Computed values

Q: What does r²SCAN+rVV10 give for a 4-atom Pd cluster on TiN(111) capped by 1 ML F occupying the N sites of the following layer (most stable structure located, not reacted with the substrate) (remark: this method missed its lab check; rests on an intact structure that is metastable against reacting with the surface; an idealized termination)?
A: The energy gain per atom on clustering of isolated adatoms (positive if clustering is favourable) is 1.00 eV, the energy required to detach a single atom from the cluster onto the bare surface as an isolated adatom is 2.18 eV, the average energy per atom needed to remove all atoms of the cluster from the surface to vacuum as free atoms is 2.11 eV and the fragmentation energy into adsorbed clusters of 2 and 2 atoms is 4.29 eV.

Task: estimate the HSE06 on r²SCAN+rVV10 geometries result for ZrO2:Ce (Pca2₁, Ce on 6.25% of cation sites) ((001) thin film, in-plane biaxial strain +2%, one Zr30Ce2O64 quasirandom supercell, homogeneous ferroelectric switching along the Pbcm path in which O²⁻ penetrates the cation planes).
Answer: theoretical VBM–CBM gap (at the transition state) 3.61 eV

Q: What does DFT-r2SCAN give for Fe on Hf's site in HfSiO4 (space group I41/amd) (net spin 6 μB at charge 0 and 5 μB at charge -1) (remark: the spin is unsure)?
A: The configuration coordinate displacement ΔQ for the 0/-1 transition is 0.54 amu^½ Å and the maximum ionic displacement between the 0 and -1 charge states is 0.02 Å.

Task: estimate the HSE06 on r²SCAN geometries result for an O atom (of a hydroxyl; neighbours Ga at 1.87 Å (which has 5 O), Ga at 1.98 Å (5 O); H at 0.980 Å; 0.98 Å from the defect) at interstitial H (charge +1; as a hydroxyl; nearest metals Ga at 2.4 Å, Zn at 2.5 Å, Ga at 2.6 Å, Ga at 3.0 Å and Ga at 3.1 Å) in amorphous Ga-Zn oxide (Ga:Zn = 2:1) (remark: such values missed their lab check; a learned potential made the glass).
Answer: ¹⁷O NMR quadrupolar coupling parameter C_Q 7.40 MHz and η (EFG) 0.51

Q: What does r²SCAN+rVV10 give for the removal of one surface atom as SiCl3(g) on 4H-SiC(000-1) with one H per top C atom, after an uptake of 4.1 HCl nm⁻² (surface unit cell of 0.98 nm²) (remark: not checked against measurements; a rebuilt layer, which a real surface needn't reach; an upper bound; on the hexagonally stacked one of this polytype's two terraces)?
A: The minimum removal energy over the sites sampled, any ligands coming from the surface is 3.52 eV.

Q: What does DFT-r2SCAN give for a Ga atom (bonded to 4 O at 1.80 to 1.93 Å) in amorphous gallium zinc oxide with an atomic Ga:Zn ratio of 1:5 (melt-quench model no. 7, without defects) (remark: such values missed their lab check; a learned potential made the glass)?
A: The ⁷¹Ga NMR quadrupolar coupling parameter C_Q is 34.3 MHz and the η (EFG) is 0.47.

Q: What does LAK ΔSCF on r²SCAN geometries give for an In atom (neighbours O at 2.10, 2.11, 2.22, 2.35, 2.40, 2.45 and 2.62 Å; nearest metal Ga at 3.13 Å) in amorphous InGaZnO_x (In/Ga/Zn molar ratio 3/2/1) (melt-quench model no. 4, without defects) (remark: not checked against measurements; a learned potential made the glass)?
A: The core-electron binding energy shift ΔCEBE of In 3d from the In mean in the defect-free film is 0.24 eV.

Q: What does DFT-r2SCAN give for Sb diffusing by the vacancy mechanism in hexagonal WC (tungsten carbide) (space group #187) (replacing tungsten, with a tungsten-site vacancy as its partner)?
A: The Bader charge on Sb in the most stable configuration is 1.16 e, the magnetic moment of Sb in the lowest-energy state is 0 Bohr magnetons, the defect relaxation volume in the ground state is 3.7 Å^3, the shortest Sb-C distance in the lowest-energy state is 2.37 Å and the shortest Sb-W distance in the lowest-energy state is 2.93 Å.

Q: What does RPBE ΔSCF on r²SCAN+rVV10 geometries give for an O atom (bonded to 3 Co of the surface) of reacted SOCl2 (split into S (on Co), O (on Co) and 2 × Cl (on Co)) on uncovered (0001) face of cobalt (adsorbed at a surface density of 1.19 × 10¹⁴ per cm²) (remark: other products may be lower)?
A: The binding energy of the O 1s photoemission line (zero at the Fermi level, calibrated using one measured line) is 529.44 eV.

Q: What does harmonic transition-state theory on optB88-vdW//rev-vdW-DF2 give for the reaction Ni(CH2CHCH2)(Cp)* → Ni(CH2CHCH)(Cp)* + H* on Ni/Si-terminated NiSi(111) precovered with 2.6 H per nm² (1.16 nm² cell) (remark: the same calculation in rev-vdW-DF2 missed its lab check on clean surfaces' barriers; the surface itself rearranges; the layer rearranges into a higher form than its reference, and a lower one may exist; may be too fast, as any rise to the separated fragments isn't counted)?
A: The base-10 logarithm of the reaction probability per incident gas molecule at 300 °C, if not blocked by the layer is -4.4.

Q: What does DFT-PBEsol give for an adsorbed zinc cluster of 3 atoms on clean TiC(100) (most stable structure located, not reacted with the substrate) (remark: the same calculation in r2SCAN+rVV10 missed its lab check)?
A: The energy gain per atom on clustering of isolated adatoms (positive if clustering is favourable) is 0.69 eV, the energy required to detach a single atom from the cluster onto the bare surface as an isolated adatom is 1.08 eV, the excess energy per atom relative to the bulk metal is 0.51 eV and the average energy per atom needed to remove all atoms of the cluster from the surface to vacuum as free atoms is 1.07 eV.

Q: What does harmonic transition-state theory on optB88-vdW//rev-vdW-DF2 give for the decomposition of adsorbed SiH(CH3)3 to adsorbed SiH(CH3)2 and CH3 over the ruthenium (0001) surface with 5.9 preadsorbed CH3 per square nanometer (1.02 nm² surface supercell) (remark: the same calculation in rev-vdW-DF2 missed its lab check on clean surfaces' barriers; any barrier to entering the layer is left out; only an estimate, as no saddle converged; may be too fast, as any rise to the separated fragments isn't counted)?
A: The base-10 logarithm of the reaction probability per incident gas molecule at 300 °C, if not blocked by the layer is -5.2.

Task: estimate the optB88-vdW//rev-vdW-DF2 result for the elementary step SiH2I2(ads) → SiH2I(ads) + I(ads) on CsCl-structured RuSi(110) terminated by both Ru and Si, at CO precoverage of 6.2 nm⁻² (0.97 nm² surface supercell) (remark: the same calculation in rev-vdW-DF2 missed its lab check on clean surfaces' barriers; it may split as it lands; the saddle has no imaginary mode on a rigid slab).
Answer: energy barrier for the surface reaction from the adsorbed initial state 1.22 eV

Task: estimate the rev-vdW-DF2 result for the reaction cyclo[CH(SiI2)CHCHCHCH]* → cyclo[CH(SiI)CHCHCHCH]* + I* on Sc/Si-terminated ScSi(010) (axes c < a < b) (remark: not checked against measurements).
Answer: reaction energy with each species adsorbed separately -0.60 eV

Q: What does PBEsol on r²SCAN geometries give for silver interstitial in amorphous ZrB2 (seeded in the largest open-volume sites and relaxed, site-averaged) (remark: not checked against measurements; a learned potential made the glass)?
A: The solution energy referenced to bulk Ag is 1.03 eV.

Task: estimate the ωB97X-D3(BJ) result for gaseous SbH2(OtBu)⁺ (doublet, cation of: (tert-butoxo)dihydridoantimony) (remark: the ion is at best metastable).
Answer: Sb–H distance (center to ligand) 1.690 Å, distance between Sb and O 1.889 Å, hydrogen–antimony–hydrogen angle 107 degrees, smallest ∠(H–Sb–O) 99 degrees and max. bond angle H-Sb-O 108 degrees

Q: What does DFT-r2SCAN give for boron trapped by the titanium vacancy in tetragonal TiAlN2 (space group #141) (B coordinated by 3 N, one Al_Ti antisite, vacancy formation included, B from B2H6 releasing H2, removed Ti referenced to elemental Ti) (remark: not checked against measurements)?
A: The E_sol (no ZPE) is 4.12 eV and the ZPE-corrected solution energy is 3.82 eV.

Task: estimate the PBEsol ΔSCF on r²SCAN geometries result for a W atom (bonded to 1 N at 2.08 Å, 1 O at 2.37 Å and 6 W at 2.65 to 3.23 Å; bonded to the added N; in the electrode's outer plane) at N on O's site (1.3 Å outside the electrode's outer plane) in a stack of W(110)/amorphous HfO2/W(110) with an excess of 6.2 O atoms nm⁻² (remark: atoms' shifts narrowly missed their lab check; one small model of the interface; the stack has a lower, rebuilt form).
Answer: ΔEB(W 4f) relative to the same atom in the defect-free system -0.02 eV, initial-state part of the defect-induced W 4f BE shift (same atom, with vs. without the defect) -0.05 eV and W 4f chemical shift due to final-state effects, relative to the same atom in the defect-free system 0.03 eV

Q: What does PBEsol on r²SCAN geometries give for an extra Y atom in amorphous Cu50Zr50 (relaxed from the largest voids, mean over sites) (remark: not checked against measurements; a learned potential made the glass)?
A: The solution energy referenced to bulk Y is 0.85 eV.

Task: estimate the ωB97M-V//ωB97X-D3(BJ) result for the gas-phase ion-pair formation e⁻ + MnCp(C2Me2)(CO) → MnCp(CO)⁻ + MeC≡CMe⁺ + e⁻ (C2Me2: 2-butyne) (remark: not checked against measurements; a ground state's spin is unsure; spin-contaminated).
Answer: thermodynamic threshold (T = 0 K) 9.67 eV

Task: estimate the r²SCAN on HSE06 geometries result for the (Ga_Al–Ti_Al) defect complex in AlN (aluminum nitride) (charge 0, spin 1/2, about C1 symmetry, nucleus: Al with 4 N at 1.86 to 1.90 Å, 3.17 Å from the atom with the most spin).
Answer: ²⁷Al nuclear quadrupole coupling constant (NQCC) 1.88 MHz and Voronoi spin population of the atom 0.005 electrons

Task: estimate the binary-encounter-Bethe (BEB) theory on G0W0 levels//ωB97X-D3(BJ) result for gaseous AsH2(SMe) (name: (methanethiolato)arsine) (remark: not checked against measurements).
Answer: electron collisional ionisation rate coefficient in a Maxwellian plasma with kT_e = 2 eV 5.1e-16 m³/s, electron collisional ionisation rate coefficient in a Maxwellian plasma with kT_e = 3 eV 3.7e-15 m³/s, electron collisional ionisation rate coefficient in a Maxwellian plasma with kT_e = 5 eV 2.2e-14 m³/s and electron collisional ionisation rate coefficient in a Maxwellian plasma with kT_e = 10 eV 1e-13 m³/s

Task: estimate the r²SCAN-D4/SMD//B3LYP-D4 result for H3O⁺-assisted hydrolysis of Si(OH)F2–OSiH3 (a cluster mimicking SiO2) at the Si–O bond in water (plus 2 explicit H2O, etchant conc. 1 M, proceeding associatively) (remark: this method missed its lab check; probably too high, as the hydronium must stay beside the bond).
Answer: G(reactant complex) − G(separated reactants) at 25 °C 23.7 kJ mol⁻¹, G_rel of the 1st TS (forming Si–O bond, 25 °C, zero at separated reactants) 56.7 kJ mol⁻¹, free energy of intermediate 1 (adduct) at 25 °C with respect to the separated reactants 49.3 kJ mol⁻¹, G(TS2) − G(separated reactants) for H transfer at 25 °C 70.1 kJ mol⁻¹, G(INT2, adduct) − G(separated reactants) at 25 °C 66.3 kJ mol⁻¹ and ΔG‡ for H transfer via TS3 measured from the separated reactants at 25 °C 68.4 kJ mol⁻¹

Task: estimate the ωB97M-V/SMD//B3LYP-D4 result for the aqueous cleavage of the Si-C bond of Si(OH)2-CH2 in the ring Si(OH)2CH2(SiH2CH2) (a cluster model of SiC or SiCO) by water (direct mechanism in pure water, no adduct, 3 extra explicit H2O) (remark: this method missed its lab check).
Answer: ΔG‡ at 25 °C (maximum rise in G from the reactants or any prior minimum) 123.2 kJ mol⁻¹ and log₁₀(k_TST/s⁻¹) per bond (pure H₂O, 25 °C) -8.8